Q: What does WC give for K₂YScTe₈ (P422) (remark: doubtful: it includes the strain energy of another functional's geometry)?
A: The ΔH_mix relative to KScTe₄ (P4/nbm) and KYTe₄ (P4/nbm) is 0.241 meV/atom.